Calculated properties

* In-Ga-Zn oxide (amorphous, 1:3:2 metal atomic ratio), In atom (neighbours O at 2.07, 2.07, 2.12, 2.18 and 2.21 Å; nearest metal Zn at 3.03 Å; 4.06 Å from the defect) at an O vacancy (charge +1; the missing O was bonded to 2 In, 1 Ga and 1 Zn; nearest metals In at 1.7 Å, Ga at 1.8 Å, Zn at 2.6 Å, In at 2.6 Å and Ga at 3.7 Å): LAK on r²SCAN geometries (remark: not checked against measurements; a learned potential made the glass; the isotropic part lacks core polarization; this form is never the stable one in HSE06) a_iso(¹¹⁵In) -29.7 MHz, smallest-magnitude principal value of the ¹¹⁵In hyperfine tensor -29.2 MHz, ¹¹⁵In A-tensor principal value (middle by absolute value) -29.7 MHz, largest-magnitude eigenvalue of the In-115 hyperfine matrix -30.1 MHz